At the r2SCAN+rVV10 level, hydroxylated monoclinic HfO2(-111), with 2.3 terminal OH and 2.3 bridging OH per nm², after replacing 4.6 OH per nm² by Br (1.31 nm² cell) shows a mean atoms-in-molecules (AIM) charge by Bader partitioning for added Br with Hf coordination number 2 of -0.65 e and a mean length of the Br-Hf bonds formed by added Br with Hf coordination number 2 of 2.799 angstrom.